Computed values

| crystal | symmetry | system | theory | mean density of states in a window of roughly ±0.4 eV centred on EF [states/eV per atom] |
|---|---|---|---|---|
| BaNbAs | P4/nmm | O_i (q = 0) defect, 24-atom supercell | r2SCAN | 0.394 |